Relaxed structures from a DFT study of interstitial B near the interface of HfO2/SiO2 on Si(001) (model 2)

They can include metastable forms and reference structures, such as a clean host or a free molecule. Learned potentials proposed many of the starting structures, and made any amorphous part.

A periodic cell (BH4Hf33O130Si122, charge +1), relaxed in r2SCAN:
290
Lattice="10.8885 0 0 0 10.8885 0 -0.2638 -0.329 39.0348" pbc="T T T"
O 7.886 7.919 0.214
O 2.646 7.992 0.295
O 2.607 2.505 0.374
Si 8.948 9.118 0.581
Si 7.274 1.574 0.657
Si 8.901 3.381 0.736
Si 1.562 6.824 0.69
Si 6.776 6.82 0.711
Si 1.519 1.351 0.772
Si 3.666 3.652 0.847
Si 3.758 9.117 0.76
Si 10.694 7.975 1.782
Si 5.394 2.469 1.884
Si 7.962 5.176 1.935
Si 10.705 2.472 1.968
Si 2.55 5.246 2.131
Si 5.294 7.972 2.096
Si 2.611 10.662 2.075
Si 8.02 10.705 2.056
Si 9.388 6.58 3.232
Si 4.029 1.145 3.34
Si 6.63 3.86 3.349
Si 1.152 9.283 3.296
Si 9.453 1.092 3.402
Si 1.13 3.871 3.376
Si 3.965 6.572 3.438
Si 6.63 9.375 3.413
Si 2.598 2.514 4.66
Si 8.037 2.497 4.679
Si 10.695 5.256 4.704
Si 8.044 7.949 4.651
Si 2.542 7.953 4.687
Si 10.776 10.627 4.748
Si 5.308 5.196 4.757
Si 5.289 10.697 4.784
Si 1.264 1.137 6.043
Si 6.687 6.591 6.044
Si 6.684 1.168 6.081
Si 3.925 3.856 6.087
Si 9.364 3.871 6.06
Si 1.204 6.591 6.054
Si 3.901 9.308 6.072
Si 9.384 9.285 6.074
Si 5.323 2.52 7.435
Si 10.77 2.505 7.38
Si 2.567 5.242 7.419
Si 8.021 5.236 7.422
Si 5.296 7.94 7.394
Si 10.753 7.938 7.429
Si 2.578 10.676 7.44
Si 8.027 10.672 7.419
Si 3.965 1.143 8.765
Si 9.403 1.156 8.754
Si 1.218 3.869 8.764
Si 6.675 3.894 8.803
Si 3.937 6.598 8.786
Si 9.389 6.582 8.777
Si 1.214 9.308 8.791
Si 6.66 9.293 8.758
Si 2.613 2.523 10.094
Si 8.088 2.548 10.135
Si 10.734 5.216 10.126
Si 8.03 7.942 10.124
Si 5.313 10.66 10.106
Si 10.709 10.65 10.122
Si 5.302 5.249 10.153
Si 2.589 7.97 10.163
Si 1.219 1.148 11.377
Si 6.716 1.134 11.4
Si 3.964 3.86 11.495
Si 1.181 6.585 11.47
Si 6.686 6.6 11.509
Si 3.973 9.34 11.518
Si 9.353 9.296 11.522
Si 9.425 3.904 11.573
Si -0.022 2.485 12.818
Si 5.398 2.461 12.77
Si 2.558 5.239 12.799
Si 2.542 10.739 12.774
Si 7.994 10.705 12.847
Si 8.004 5.257 12.938
Si 10.7 7.91 12.874
Si 5.385 8.005 12.873
Si 9.452 1.146 14.122
Si 3.923 1.221 14.101
Si 3.969 6.598 14.091
Si 1.218 9.33 14.11
Si 1.324 3.821 14.242
Si 6.678 3.778 14.25
Si 6.627 9.448 14.33
Si 9.302 6.655 14.369
Si 4.917 4.877 15.323
Si 3.349 3.097 15.424
Si 10.488 4.892 15.39
Si 2.781 8.143 15.362
Si 8.332 2.621 15.538
Si 4.841 10.513 15.545
Si 10.611 10.509 15.455
Si 8.247 8.428 15.698
O 9.373 3.821 15.917
O 3.836 9.269 15.926
O 9.49 9.441 16.04
H 0.369 0.26 16.634
O 2.071 7.411 16.633
H 5.212 5.223 16.744
O 0.38 5.295 16.745
O 8.018 1.844 16.943
O 5.039 0.378 16.994
O 3.782 2.703 16.993
O 7.538 8.275 17.195
Si 1.158 6.437 17.51
Si 4.631 1.67 17.896
O 0.008 7.351 18.192
Si 7.579 1.421 18.44
O 2.103 5.592 18.534
O 7.548 10.672 18.527
O 6.061 2.036 18.618
Si 7.558 9.062 18.612
O 3.559 1.479 19.132
O 3.871 7.416 19.052
O 4.151 9.944 19.391
O 6.312 8.501 19.521
O 8.858 8.554 19.461
O 8.629 1.986 19.553
Si 10.338 7.891 19.585
Si 3.061 6.159 19.682
Si 4.737 8.521 19.85
Si 3.638 0.323 20.22
O 4.178 5.15 20.234
O 0.554 8.786 20.289
O 10.447 3.772 20.558
O 9.982 6.585 20.552
O 6.795 5.783 20.743
Si 9.639 2.358 20.791
O 2.017 6.557 20.892
O 2.242 -0.136 20.959
O -0.142 1.134 20.993
Si 5.424 5.104 21.258
O 4.606 0.7 21.443
O 4.234 8.343 21.406
O 5.603 3.556 21.655
Hf 8.264 6.708 21.653
Hf 1.97 8.502 21.671
Hf 0.245 5.218 21.78
O 7.015 10.504 21.796
Si 1.031 0.537 21.919
O 8.785 2.394 22.188
O 9.096 8.688 22.284
Si 5.665 0.225 22.523
O 6.804 7.938 22.583
Si 7.66 9.335 22.719
O 0.692 10.007 22.688
O 9.191 5.426 22.765
O 5.082 5.745 22.777
O 1.674 1.568 22.943
O 0.577 7.334 22.943
O 0.005 3.701 23.051
O 2.058 5.005 23.084
O 6.035 1.489 23.488
O 2.893 8.193 23.495
Hf 5.43 3.579 23.587
Hf 4.904 7.766 23.573
O 5.291 9.952 23.618
Hf 9.133 3.306 23.897
Hf 10.423 8.826 23.966
Hf 1.624 3.197 24.111
O 7.946 9.912 24.215
O 3.695 2.894 24.295
O 7.237 4.002 24.252
Hf 1.988 6.54 24.415
O 8.994 7.654 24.895
O -0.12 2.402 25.232
O 3.828 6.606 25.176
O 6.16 7.588 25.224
Hf 6.664 0.443 25.262
O 8.278 1.877 25.296
O 0.649 5.213 25.274
O -0.009 10.235 25.388
O 0.699 7.816 25.589
O 5.272 4.472 25.823
O 9.139 4.449 25.949
O 5.829 2.041 26.131
O 2.037 3.368 26.135
Hf 10.006 6.311 26.061
Hf 9.827 0.843 26.344
Hf 7.637 8.607 26.295
Hf 3.948 2.87 26.386
Hf 7.193 3.617 26.357
O 5.661 10.134 26.436
O 8.217 10.536 26.608
Hf 5.239 6.412 26.697
Hf 0.229 3.693 27.02
Hf 1.148 9.388 27.039
O 3.404 1.136 27.294
O 3.067 9.033 27.251
O 6.944 5.333 27.431
O 9.127 7.647 27.411
O 9.772 2.284 27.788
O -0.055 5.592 27.798
O 6.452 7.885 27.756
O 0.142 0.042 27.892
Hf 4.524 10.337 28.147
O 3.894 3.728 28.227
O 3.919 6.457 28.232
O 7.284 2.852 28.308
O 1.144 2.741 28.538
O 0.863 8.092 28.536
O 6.559 10.321 29.04
Hf 2.985 2.116 29.177
Hf 10.08 7.097 29.211
Hf 7.285 4.679 29.349
O 4.713 1.073 29.422
Hf 2.798 7.979 29.362
O 2.586 10.185 29.416
Hf 10.655 1.427 29.575
O 4.626 8.748 29.604
Hf 6.682 1.378 29.699
O 9.09 5.383 29.659
Hf 6.557 8.323 29.766
Hf 4.181 5.069 29.866
O 6.137 6.252 29.893
O 8.681 0.861 30.147
O 5.693 3.549 30.135
O 8.728 8.429 30.068
O 2.774 6.272 30.529
O 1.71 1.425 30.594
O 2.965 3.564 30.664
O -0.083 10.487 30.755
O -0.033 6.494 30.975
O 10.649 2.893 31.07
O 7.946 3.93 31.271
O 1.976 8.417 31.31
Hf 8.936 10.114 31.302
Hf 1.965 10.393 31.339
Hf 9.916 4.718 31.52
O 6.442 1.554 31.665
O 6.916 9.372 31.662
O 4.956 5.118 31.941
Hf 6.251 3.432 32.065
O 3.694 -0.103 32.227
Hf 1.773 2.855 32.165
Hf 1.602 6.651 32.321
O 0.968 4.648 32.508
O 5.398 7.636 32.637
O 1.219 0.778 32.97
O 3.719 2.84 33.077
Si 4.756 6.226 33.114
Si 6.297 8.893 33.109
O 9.059 5.194 33.232
O 9.066 10.308 33.277
O 3.22 6.417 33.464
Si 4.318 0.237 33.681
O 0.399 7.389 33.687
B 4.645 2.21 33.786
O 5.464 10.005 33.938
O 7.507 8.445 34.095
O 5.797 3.039 34.188
O 5.71 5.684 34.31
Si 1.613 0.865 34.537
O 1.592 2.549 34.577
Si 8.618 9.526 34.641
O 3.052 0.161 34.766
Si 9.162 4.926 34.807
O 10.178 3.686 35.059
Si 6.135 4.388 35.154
Si -0.147 7.46 35.193
O 7.718 4.428 35.382
O 9.874 8.809 35.355
O 9.731 6.226 35.569
O 0.601 0.363 35.681
Si 0.762 3.475 35.669
O 7.912 10.414 35.812
O 1.561 4.835 35.867
O 1.127 7.403 36.21
O 5.272 4.284 36.471
Si 1.815 6.091 36.87
O 0.66 2.599 37.014
O 3.434 6.192 37.025
Si 0.149 1.056 37.092
O 9.442 1.054 37.222
Si 8.275 -0.066 37.341
Si 4.563 5.187 37.625
O 7.017 0.615 38.127
O 8.892 9.571 38.182
O 1.051 5.768 38.267
O 0.81 0.343 38.371
H 8.998 3.46 38.387
O 5.719 5.997 38.393
O 3.853 4.075 38.518
H 4.107 9.367 38.571

A periodic cell (BH4Hf33O130Si122, charge +1), relaxed in r2SCAN:
290
Lattice="10.8885 0 0 0 10.8885 0 -0.2638 -0.329 39.0348" pbc="T T T"
O 7.92 7.983 0.206
O 2.71 8.067 0.281
O 2.63 2.565 0.387
Si 7.335 1.632 0.631
Si 1.607 6.909 0.643
Si 8.991 9.174 0.571
Si 8.951 3.441 0.729
Si 6.807 6.889 0.712
Si 1.543 1.419 0.803
Si 3.7 3.707 0.844
Si 3.814 9.192 0.761
Si 10.741 8.037 1.768
Si 5.442 2.523 1.86
Si 8.003 5.239 1.919
Si 10.737 2.541 1.99
Si 8.063 10.766 2.042
Si 2.58 5.317 2.1
Si 5.34 8.043 2.106
Si 2.652 10.722 2.078
Si 9.433 6.64 3.218
Si 4.076 1.21 3.33
Si 6.671 3.916 3.33
Si 1.192 9.341 3.291
Si 9.485 1.148 3.404
Si 1.174 3.948 3.373
Si 3.996 6.633 3.421
Si 6.676 9.445 3.412
Si 2.642 2.579 4.648
Si 8.088 8.009 4.64
Si 8.07 2.555 4.673
Si 5.343 5.253 4.736
Si 10.732 5.322 4.701
Si 2.58 8.01 4.68
Si 10.815 10.684 4.743
Si 5.33 10.761 4.78
Si 1.305 1.197 6.029
Si 9.402 3.928 6.05
Si 6.725 6.647 6.026
Si 1.244 6.651 6.05
Si 6.723 1.228 6.079
Si 3.968 3.916 6.078
Si 9.426 9.341 6.069
Si 3.941 9.365 6.061
Si 5.361 2.578 7.43
Si 10.808 2.56 7.369
Si 2.607 5.297 7.411
Si 8.057 5.292 7.409
Si 5.335 7.993 7.381
Si 10.795 7.997 7.425
Si 2.617 10.732 7.428
Si 8.067 10.727 7.412
Si 9.444 1.211 8.746
Si 6.699 9.345 8.746
Si 4.003 1.196 8.755
Si 1.257 3.921 8.754
Si 6.714 3.95 8.796
Si 9.431 6.633 8.762
Si 3.977 6.653 8.774
Si 1.254 9.368 8.786
Si 2.649 2.57 10.084
Si 8.127 2.6 10.127
Si 5.337 5.3 10.142
Si 10.771 5.266 10.115
Si 8.074 7.994 10.105
Si 5.351 10.712 10.095
Si 10.749 10.709 10.119
Si 2.627 8.022 10.153
Si 1.256 1.205 11.381
Si 6.755 1.184 11.39
Si 3.999 3.905 11.483
Si 1.22 6.632 11.46
Si 6.734 6.648 11.484
Si 9.392 9.345 11.509
Si 4.011 9.392 11.507
Si 9.466 3.952 11.567
Si 2.576 -0.104 12.772
Si 0.019 2.544 12.829
Si 5.431 2.507 12.759
Si 2.593 5.28 12.788
Si 5.439 8.055 12.84
Si 8.037 10.754 12.835
Si 8.036 5.301 12.922
Si 10.735 7.955 12.861
Si 4.034 6.636 14.042
Si 9.493 1.188 14.119
Si 3.959 1.27 14.095
Si 1.253 9.367 14.105
Si 6.713 3.82 14.239
Si 1.363 3.884 14.264
Si 6.666 9.494 14.311
Si 9.333 6.696 14.351
Si 4.956 4.923 15.314
Si 2.846 8.167 15.307
Si 3.39 3.142 15.428
Si 10.506 4.945 15.404
Si 8.36 2.657 15.53
Si 4.878 10.549 15.525
Si 10.644 10.545 15.453
Si 8.278 8.467 15.678
O 9.402 3.855 15.912
O 3.878 9.3 15.897
O 9.51 9.487 16.034
H 0.398 0.29 16.639
O 2.194 7.348 16.553
H 5.251 5.286 16.731
O 0.319 5.389 16.792
O 8.032 1.885 16.939
O 5.073 0.394 16.986
O 3.817 2.73 16.997
O 7.569 8.301 17.183
Si 1.207 6.505 17.476
Si 4.651 1.678 17.891
O 0.147 7.576 18.087
Si 7.597 1.446 18.43
O 2.097 5.648 18.533
O 7.614 10.691 18.517
O 6.076 2.037 18.624
Si 7.591 9.088 18.594
O 3.574 1.453 19.116
O 4.002 7.341 19.066
O 4.132 9.903 19.383
Si 10.434 7.937 19.517
O 8.868 8.493 19.467
O 6.365 8.55 19.546
O 8.622 2.011 19.558
Si 3.085 6.148 19.688
Si 4.775 8.507 19.86
Si 3.654 0.304 20.21
O 4.112 5.053 20.259
O 0.564 8.849 20.312
O 10.087 6.566 20.354
O 6.688 5.838 20.616
O 10.472 3.676 20.673
Si 9.653 2.266 20.802
O 10.731 1.011 20.882
O 2.073 6.628 20.882
O 2.273 -0.127 20.993
Si 5.41 5.077 21.227
Hf 8.216 6.889 21.288
O 4.639 0.685 21.42
O 4.268 8.361 21.415
O 5.671 3.553 21.67
Hf 2.003 8.51 21.679
Hf 0.101 5.251 21.794
Si 0.998 0.513 21.887
O 7.039 10.548 21.856
O 8.847 2.204 22.226
O 9.093 8.753 22.255
Si 5.664 0.24 22.544
O 9.078 5.679 22.463
O 6.795 7.95 22.508
Si 7.647 9.33 22.739
O 0.717 10.012 22.725
O 5.068 5.724 22.754
O 1.498 1.67 22.861
O 0.592 7.324 22.914
O 1.953 4.977 23.035
O 10.649 3.932 23.299
O 5.97 1.493 23.54
Hf 4.924 7.719 23.548
O 2.92 8.161 23.497
Hf 5.4 3.594 23.601
O 5.296 9.961 23.645
Hf 10.405 8.759 23.918
Hf 9.034 3.037 23.987
Hf 1.504 3.221 24.115
O 3.615 2.977 24.281
O 7.231 3.894 24.306
O 7.895 9.811 24.276
Hf 2 6.498 24.388
O 9.026 7.517 24.828
O 10.645 2.242 25.238
O 3.834 6.537 25.159
O 6.168 7.503 25.191
Hf 6.521 0.322 25.313
O 8.162 1.729 25.417
O 0.783 5.128 25.379
O -0.129 10.117 25.418
O 0.698 7.727 25.554
O 5.26 4.411 25.819
O 9.115 4.337 25.968
Hf 10.036 6.179 26.016
O 1.917 3.099 26.133
O 5.74 1.968 26.187
Hf 7.709 8.461 26.211
Hf 9.721 0.697 26.414
Hf 3.874 2.837 26.378
Hf 7.134 3.516 26.43
O 5.468 10.079 26.461
Hf 5.235 6.342 26.698
O 8.099 10.391 26.666
Hf 0.158 3.547 27.047
Hf 1.038 9.264 27.044
O 9.171 7.514 27.329
O 2.955 9.008 27.272
O 3.354 1.136 27.356
O 6.85 5.182 27.543
O 6.516 7.778 27.697
O 9.704 2.169 27.842
O -0.137 5.438 27.819
O 0.06 -0.075 27.934
O 3.812 3.739 28.205
O 3.906 6.423 28.216
Hf 4.427 10.331 28.185
O 7.21 2.719 28.405
O 0.812 7.965 28.546
O 1.077 2.665 28.596
O 6.497 10.306 29.049
Hf 2.965 2.137 29.206
Hf 10.034 6.924 29.187
Hf 2.758 7.967 29.343
O 2.579 10.152 29.437
O 4.665 1.058 29.476
Hf 7.167 4.525 29.503
O 4.629 8.676 29.534
Hf 10.636 1.363 29.634
Hf 6.557 8.226 29.679
Hf 6.639 1.275 29.759
O 8.981 5.245 29.755
Hf 4.133 5.07 29.875
O 6.071 6.191 29.942
O 8.753 8.373 29.887
O 8.63 0.757 30.248
O 5.533 3.473 30.23
O 2.723 6.269 30.517
O 1.709 1.401 30.637
O 2.853 3.624 30.665
O -0.027 10.461 30.785
O -0.182 6.458 31.015
O 10.572 2.83 31.147
O 1.93 8.411 31.256
Hf 9.014 9.964 31.263
O 7.735 3.765 31.432
Hf 2.05 10.37 31.383
Hf 9.752 4.662 31.627
O 7.071 9.081 31.581
O 6.165 1.263 31.825
O 3.945 10.587 31.959
Hf 1.665 2.898 32.144
O 4.916 5.118 32.103
Hf 5.927 3.342 32.303
Hf 1.51 6.663 32.273
O 0.844 4.681 32.504
O 5.354 7.659 32.712
Si 5.123 0.38 32.824
O 3.686 2.737 33.024
O 1.485 0.733 33.051
Si 6.483 8.737 33.075
Si 4.663 6.284 33.234
O 9.017 10.289 33.223
O 8.996 5.328 33.313
O 3.102 6.468 33.433
O 0.468 7.673 33.6
O 5.898 10.124 33.653
B 4.042 1.682 33.826
O 7.658 8.319 34.116
O 6.373 3.504 34.192
O 1.194 2.733 34.41
Si 1.703 1.154 34.592
O 5.471 5.939 34.571
Si 8.658 9.541 34.635
O 3.297 1.237 34.892
Si 9.128 5.264 34.919
Si 0.033 7.716 35.142
O 9.966 3.923 35.294
Si 6.257 4.708 35.259
O 10.024 9.046 35.347
O 9.937 6.499 35.531
O 0.894 0.404 35.743
Si 0.603 3.645 35.675
O 7.723 5.192 35.693
O 1.518 4.941 35.82
O 7.885 10.372 35.802
O 1.33 7.571 36.118
O 5.384 4.307 36.536
Si 1.872 6.196 36.803
O 9.527 1.03 37.047
O 0.68 2.672 36.959
O 3.483 6.207 36.982
Si 0.237 1.108 37.074
Si 8.333 -0.044 37.293
Si 4.605 5.216 37.621
O 7.117 0.683 38.101
O 1.069 5.923 38.194
O 8.957 9.623 38.174
O 0.808 0.429 38.406
H 9.073 3.488 38.376
O 5.702 6.074 38.431
O 3.854 4.128 38.511
H 4.172 9.455 38.582

A periodic cell (BH4Hf33O130Si122, charge +3), relaxed in r2SCAN:
290
Lattice="10.8885 0 0 0 10.8885 0 -0.2638 -0.329 39.0348" pbc="T T T"
O 7.93 7.973 0.161
O 2.731 8.051 0.201
O 2.624 2.551 0.32
Si 7.305 1.62 0.646
Si 1.626 6.9 0.601
Si 8.995 9.16 0.565
Si 8.938 3.421 0.72
Si 6.836 6.87 0.702
Si 3.826 9.175 0.728
Si 1.543 1.41 0.777
Si 3.707 3.679 0.8
Si 10.753 8.018 1.739
Si 5.427 2.51 1.865
Si 8.013 5.224 1.919
Si 10.737 2.524 1.969
Si 2.652 10.702 2.04
Si 8.061 10.748 2.033
Si 2.594 5.302 2.05
Si 5.345 8.022 2.075
Si 9.446 6.625 3.205
Si 4.066 1.185 3.318
Si 1.185 3.935 3.34
Si 6.67 3.905 3.325
Si 1.197 9.324 3.268
Si 9.487 1.132 3.39
Si 4 6.614 3.393
Si 6.675 9.42 3.397
Si 2.639 2.563 4.632
Si 8.092 7.991 4.626
Si 8.071 2.538 4.661
Si 5.34 5.24 4.726
Si 10.745 5.303 4.683
Si 2.584 7.991 4.658
Si 10.816 10.664 4.726
Si 5.328 10.739 4.765
Si 1.303 1.18 6.016
Si 9.407 3.912 6.034
Si 1.249 6.636 6.036
Si 6.726 6.631 6.014
Si 3.941 9.345 6.048
Si 6.721 1.209 6.065
Si 3.966 3.898 6.065
Si 9.426 9.324 6.057
Si 10.807 2.542 7.359
Si 5.359 2.56 7.418
Si 2.606 5.279 7.401
Si 8.059 5.274 7.396
Si 5.335 7.976 7.371
Si 10.795 7.979 7.413
Si 2.616 10.715 7.415
Si 8.065 10.71 7.401
Si 4.001 1.179 8.746
Si 9.442 1.194 8.738
Si 1.256 3.904 8.746
Si 6.698 9.329 8.738
Si 6.714 3.932 8.785
Si 3.976 6.635 8.766
Si 9.429 6.616 8.753
Si 1.252 9.352 8.777
Si 2.646 2.553 10.079
Si 8.124 2.582 10.12
Si 10.768 5.248 10.107
Si 5.334 5.282 10.134
Si 2.625 8.005 10.146
Si 8.071 7.977 10.1
Si 5.348 10.695 10.088
Si 10.747 10.692 10.113
Si 1.253 1.188 11.379
Si 6.75 1.166 11.386
Si 3.996 3.889 11.48
Si 1.216 6.616 11.453
Si 6.727 6.633 11.479
Si 9.389 9.329 11.505
Si 4.006 9.376 11.503
Si 9.462 3.936 11.561
Si 0.013 2.529 12.827
Si 5.428 2.489 12.756
Si 2.588 5.266 12.786
Si 5.431 8.038 12.841
Si 8.032 10.736 12.834
Si 2.571 10.766 12.772
Si 8.029 5.284 12.916
Si 10.732 7.938 12.858
Si 4.025 6.621 14.047
Si 9.489 1.17 14.118
Si 3.953 1.254 14.097
Si 1.246 9.348 14.11
Si 6.71 3.804 14.236
Si 1.354 3.873 14.264
Si 9.324 6.68 14.346
Si 6.659 9.478 14.314
Si 4.953 4.906 15.311
Si 2.842 8.155 15.317
Si 3.382 3.13 15.421
Si 10.494 4.931 15.403
Si 8.358 2.642 15.525
Si 4.872 10.534 15.528
Si 10.637 10.527 15.456
Si 8.273 8.452 15.68
O 9.399 3.836 15.93
O 3.871 9.287 15.917
O 9.503 9.472 16.053
H 0.391 0.272 16.644
O 2.199 7.347 16.59
H 5.245 5.264 16.733
O 0.29 5.399 16.801
O 8.029 1.866 16.945
O 5.07 0.374 17.004
O 3.807 2.72 17.002
O 7.573 8.29 17.208
Si 1.181 6.511 17.474
Si 4.646 1.672 17.882
O 0.129 7.588 18.108
Si 7.586 1.438 18.427
O 6.067 2.026 18.642
O 2.031 5.659 18.584
Si 7.578 9.08 18.605
O 7.609 10.683 18.569
O 3.57 1.46 19.128
O 3.943 7.357 19.125
O 4.135 9.905 19.435
Si 10.414 7.939 19.529
O 8.841 8.475 19.522
O 8.614 2.018 19.569
O 6.354 8.528 19.576
Si 3.037 6.146 19.715
Si 4.769 8.504 19.889
Si 3.648 0.322 20.22
O 4.077 5.061 20.287
O 10.077 6.568 20.387
O 0.546 8.83 20.359
O 6.678 5.833 20.646
O 10.493 3.688 20.678
Si 9.647 2.285 20.788
O 10.715 1.026 20.925
O 2.264 -0.126 21.012
O 2.039 6.602 20.951
Si 5.385 5.08 21.228
Hf 8.206 6.879 21.304
O 4.612 0.709 21.454
O 4.27 8.352 21.462
O 5.634 3.553 21.679
Hf 1.996 8.517 21.693
Hf 0.123 5.265 21.766
Si 0.999 0.522 21.9
O 7.035 10.562 21.877
O 8.845 2.279 22.229
O 9.091 8.755 22.304
O 9.072 5.636 22.48
O 6.793 7.959 22.541
Si 5.656 0.263 22.55
O 5.056 5.724 22.774
Si 7.64 9.343 22.757
O 0.712 10.023 22.752
O 1.512 1.668 22.888
O 0.571 7.333 22.986
O 2.019 4.983 23.131
O 10.716 3.964 23.298
Hf 4.909 7.727 23.541
O 2.907 8.167 23.537
O 5.981 1.522 23.551
Hf 5.365 3.617 23.594
O 5.301 9.997 23.676
Hf 9.037 3.174 23.935
Hf 10.402 8.795 23.934
Hf 1.533 3.212 24.127
O 3.641 2.896 24.337
O 7.191 3.958 24.313
O 7.893 9.845 24.297
Hf 1.977 6.513 24.43
O 8.996 7.603 24.93
O 3.822 6.53 25.189
O 6.162 7.496 25.224
Hf 6.548 0.371 25.276
O 8.191 1.794 25.348
O 10.675 2.339 25.25
O -0.072 10.183 25.432
O 0.721 5.204 25.466
O 0.68 7.783 25.641
O 5.232 4.371 25.885
O 9.109 4.411 25.993
Hf 9.992 6.271 26.099
O 1.953 3.205 26.173
Hf 9.741 0.769 26.345
O 5.783 1.935 26.29
Hf 7.626 8.549 26.257
Hf 3.875 2.765 26.423
Hf 7.149 3.549 26.399
O 5.592 9.993 26.439
Hf 5.223 6.301 26.671
O 8.123 10.485 26.67
Hf 0.179 3.636 27.043
Hf 1.062 9.313 27.052
O 3.297 0.997 27.245
O 2.979 8.911 27.338
O 9.106 7.64 27.441
O 6.877 5.206 27.546
O 9.726 2.216 27.803
O 6.433 7.766 27.765
O 10.698 5.517 27.915
O 0.015 -0.054 27.956
Hf 4.469 10.262 28.102
O 3.898 6.237 28.216
O 3.776 3.53 28.332
O 7.317 2.775 28.368
O 1.082 2.681 28.609
O 0.819 8.034 28.585
O 6.488 10.218 29.087
Hf 2.853 1.825 29.212
Hf 9.997 7.027 29.227
Hf 2.792 7.686 29.22
O 4.764 1.08 29.263
O 2.592 10.507 29.366
Hf 10.563 1.34 29.522
Hf 7.186 4.547 29.486
Hf 6.681 1.312 29.6
O 4.5 8.665 29.557
Hf 6.438 8.156 29.693
O 8.913 5.411 29.822
Hf 4.12 4.783 29.934
O 5.954 6.094 29.978
O 8.644 0.753 30.174
O 8.526 8.308 30.174
O 5.681 3.345 30.272
O 2.677 6.029 30.462
O 1.455 1.326 30.648
O -0.087 10.276 30.802
O 2.971 3.268 30.887
O -0.135 6.542 31.019
O 10.506 2.88 31.139
O 2.116 8.34 31.118
Hf 8.957 9.997 31.277
Hf 2.019 10.303 31.279
O 7.878 3.746 31.407
Hf 9.75 4.772 31.63
O 3.969 -0.199 31.75
O 6.327 1.145 31.722
O 6.602 9.455 31.683
Hf 1.417 2.815 32.089
Si 5.478 -0.168 32.19
O 4.981 4.872 32.206
Hf 1.585 6.652 32.238
Hf 6.192 3.225 32.362
O 0.847 4.691 32.479
O 5.466 7.494 32.655
O 1.596 0.66 33.04
Si 4.753 6.123 33.247
Si 6.341 8.697 33.238
O 8.944 10.324 33.224
O 8.978 5.467 33.278
O 3.196 6.38 33.365
O 4.658 2.083 33.502
O 0.642 7.773 33.551
O 5.582 10.085 33.71
O 7.629 8.36 34.108
O 6.731 3.588 34.182
B 4.08 1.476 34.409
O 1.398 2.689 34.368
Si 1.635 1.048 34.596
O 5.586 5.911 34.589
Si 8.676 9.563 34.656
Si 9.226 5.302 34.871
O 10.089 3.923 35.052
Si 0.164 7.746 35.094
O 3.217 0.901 35.162
Si 6.44 4.723 35.299
O 10.056 9.018 35.27
O 10.116 6.488 35.444
Si 0.685 3.66 35.601
O 0.69 0.404 35.673
O 1.604 4.941 35.75
O 7.881 5.271 35.752
O 7.888 10.371 35.803
O 1.456 7.583 36.064
O 5.503 4.248 36.499
Si 1.964 6.19 36.778
O 0.666 2.675 36.863
O 3.576 6.143 36.914
Si 0.147 1.14 37.072
O 9.443 1.088 37.056
Si 8.291 -0.034 37.33
Si 4.681 5.147 37.6
O 7.047 0.664 38.092
O 1.117 5.909 38.124
O 8.957 9.631 38.154
O 0.79 0.449 38.346
H 9.045 3.473 38.361
O 3.899 4.04 38.427
O 5.765 6.012 38.399
H 4.189 9.446 38.551
